{"formula": "HfN4Ti3", "sg": "Cmmm", "xc": "GGA-PBEsol", "DOS within ~0.4 eV of E_F [states/eV per atom]": 0.402}
{"formula": "WRu", "sg": "P-6m2", "xc": "GGA-PBEsol", "DOS within ~0.4 eV of E_F [states/eV per atom]": 0.851}
{"formula": "Nb5P6Ta", "sg": "Imm2", "xc": "r²SCAN", "DOS within ~0.4 eV of E_F [states/eV per atom]": 0.216}
{"formula": "Si4GeC3", "sg": "P-43m", "case": "neutral Ge interstitial, 32-atom cell", "xc": "GGA-PBEsol", "DOS within ~0.4 eV of E_F [states/eV per atom]": 0.105}
{"formula": "rutile O2Ru", "xc": "WC", "remark": "doubtful: the average over energy may be far from the value at the Fermi level itself, and can even change the other way", "DOS within ~0.4 eV of E_F [states/eV per atom]": 0.620}
{"formula": "Fe2MnPt", "sg": "Pmm2", "case": "Pb on the Pt site (8-fold site), 25% Pb doping", "xc": "SCAN", "DOS within ~0.4 eV of E_F [states/eV per atom]": 0.701, "spin polarisation in the vicinity of the Fermi level [%]": -52.77, "total magnetic moment per cell [μB]": 39.14, "maximum atom-resolved spin moment [μB]": 3.713}
{"formula": "BInP2", "sg": "R3m", "case": "Zn on the In site, 25% Zn doping", "xc": "PBE+D3(BJ)", "DOS within ~0.4 eV of E_F [states/eV per atom]": 0.139}
{"formula": "Ga3AsSb2", "sg": "P3m1", "case": "Mg substituting for Ga (next to 3 As and 1 Sb), 1 in 12", "xc": "GGA-PBEsol", "DOS within ~0.4 eV of E_F [states/eV per atom]": 0.146}